DFT results

TASK predicts that an O vacancy near the interface of amorphous SiO2 on monolayer MoS2 (7.3 Å into the amorphous SiO2 from interface 2, at a site bonded to 2 Si) (remark: one site in one model; shallow levels aren't counted) has a thermodynamically stable charge state for a Fermi energy at the VBM of single-layer MoS2 of 2 e and a most stable charge state for EF at the CBM of single-layer MoS2 of 0.00 e.
HISS gives an S vacancy near the interface of an amorphous HfO2 layer on a MoS2 monolayer (1.5 Å into the monolayer MoS2 from interface 1, at a site bonded to 3 Mo) (remark: one site in one model; shallow levels aren't counted; a nearby site is lower; a lower state of another sort isn't counted; a broken-symmetry spin state) a thermodynamically stable charge state for a Fermi energy at the VBM of single-layer MoS2 of 1 e and a most stable charge state for EF at the CBM of single-layer MoS2 of -2 e.